Task: estimate the PBEsol result for Cu2 Sr1 Te2 (space group I4/mmm, No. 139) (-1.2% uniaxial strain along [100]).
Answer: cell volume per atom 23.3 Å3/atom

Task: estimate the WC result for Ba1 Sr1 Te2 (space group P4/mmm, No. 123).
Answer: cell volume per atom 39.2 Å3/atom

Task: estimate the HSE06+BSE result for Ca2HgF6 (space group Immm) (-1.2% biaxial strain in the (001) plane).
Answer: binding energy of the lowest Q = 0 exciton 1.691 eV and RI at 589 nm (incl. excitons) 1.657

Task: estimate the r2SCAN result for thortveitite-type scandium pyrosilicate (-0.5% uniaxial strain along [001]).
Answer: lowest ω$_{opt}$(Γ) (< 0 if imaginary) 139.1 1/cm, mean electronic dielectric constant ε$_{∞}$ 3.336 and polarization-averaged long-wavelength refractive index 1.826
As measured, unstrained Sc2Si2O7 (thortveitite, C2/m) has a refractive index of 1.756 (single crystal, at 589 nm, least principal value).

Task: estimate the mBEEF result for YAlF6 (space group Fm-3m) (-3% biaxial strain in the (001) plane).
Answer: E$_{strain}$ 27.67 meV per atom and half-trace of the in-plane stress tensor (compression negative) -9.774 GPa

Q: What does r2SCAN give for N1 Ni3 Sn1 (space group Pm$\bar{3}$m, No. 221) (+3% biaxial strain in the (111) plane)?
A: The cell length a is 3.898 Å, the calculated density is 8.683 g cm⁻³, the mean nearest-neighbor separation is 2.098 Å, the shortest bond length from N to its first coordination sphere is 1.949 Å, the maximum distance from N to its first-shell neighbors is 1.949 Å and the out-of-plane strain normal to (111) is -3.754 %.

Task: estimate the PBEsol result for Tl2Ti2O7 (space group C2/m).
Answer: calculated band-gap energy 1.76 eV

Task: estimate the PBEsol result for F5 Ga1 K1 Rb1 (space group Pmmm, No. 47).
Answer: cell volume per atom 17.8 Å3/atom

Q: What does HSE06 give for Cs1 Fr3 H4 Pt2 (space group Amm2, No. 38) (+1.5% biaxial strain in the (100) plane)?
A: The calculated band-gap energy is 2.03 eV.

Q: What does PBEsol+SOC give for GdNbO4 (space group I41/amd)?
A: The net magnetization is 1.16 μ_B/atom.

Q: What does PBEsol give for Tl2HSBr (space group P4mm)?
A: The lowest ω$_{opt}$(Γ) (< 0 if imaginary) is -228.4 1/cm.

Q: What does PET-OMAD-S (machine-learned potential) give for dialuminum tritelluride (space group I4$_{1}$md, No. 109)?
A: The lattice thermal conductivity (κ$_{xx}$ + κ$_{yy}$ + κ$_{zz}$)/3 at 300 K is 0.598 W/(m K), the basal-plane (⊥ c) lattice thermal conductivity at T = 300 K is 0.604 W/(m K), the lattice contribution to the c-axis thermal conductivity at 300 K is 0.587 W/(m K) and the isotopically pure lattice thermal conductivity κ$_{pure}$ at 300 K, averaged over x, y and z is 0.605 W/(m K).

Task: estimate the r2SCAN+D3(BJ)-ATM result for Cs5 Cu1 O2 Te1 (space group P4/mmm, No. 123) (at 1 GPa).
Answer: cell volume per atom 35.6 Å3/atom

Task: estimate the HSE06 result for Ba1 Cd3 Te4 (space group P4/mmm, No. 123) (on the lattice of BaCa3Te4).
Answer: calculated band-gap energy 0.00 eV

Task: estimate the HSE06 result for Ca2 Cu4 Se1 Te3 (space group Cm, No. 8) (at 1.5 GPa) (remark: without LO-TO splitting).
Answer: ω$_{max}$(Γ) 211 1/cm

Task: estimate the r2SCAN result for Co1 Fe1 Ge2 Sc1 (space group F222, No. 22) (remark: doubtful: a missing or small moment may come from starting with too little spin, or none).
Answer: density of electronic states g(E) within roughly 0.4 eV on either side of the Fermi level 0.640 states/eV per atom

Q: What does HSE06 give for F6 Pb1 Zn1 (space group R$\bar{3}$, No. 148)?
A: The calculated lowest direct band-gap energy E$_{dir}$ is 3.350 eV.

Q: What does rVV10 give for Zr2TiSe3Te3 (space group P3m1)?
A: The cell volume per atom is 27.6 Å3/atom.

Q: What does r2SCAN+D3(BJ)-ATM give for Cl1 F3 Pd1 Rb2 (space group Amm2, No. 38) (on the lattice of K2PdF3Cl)?
A: The calculated lowest direct band-gap energy E$_{dir}$ is 1.838 eV.

Task: estimate the B3PW91 result for Ca1 Cr4 Mn1 Se8 (space group F$\bar{4}$3m, No. 216).
Answer: maximum atom-resolved spin moment 4.448 μB

Q: What does PBEsol give for C2 Mo1 N4 Zr5 (space group P$\bar{6}$m2, No. 187)?
A: The lowest ω$_{opt}$(Γ) (< 0 if imaginary) is 69.75 1/cm, the ρ$_{ab}$ (phonon-limited, 300 K) is 39.70 uOhm cm, the c-axis electron-phonon resistivity at 300 K is 61.08 uOhm cm, the electron-phonon mass enhancement parameter λ is 0.417 and the electronic MFP λ$_{e}$ (T = 300 K) is 5.397 nm.

Q: What does HSE06 give for VPd2Pt (space group P4/mmm) (-2.4% biaxial strain in the (100) plane) (remark: doubtful: the cells may be in different spin or electronic states, so their differences needn't come from the stated change)?
A: The net magnetization is 0.41 μ_B/atom.

Q: What does PBE0 give for Zn2Zr3O8 (space group C2/m)?
A: The cell volume per atom is 12.8 Å3/atom.

Q: What does PET-OMat-S (machine-learned potential) give for NiPt3Al8 (space group Pm-3m)?
A: The cell volume per atom is 17.0 Å3/atom.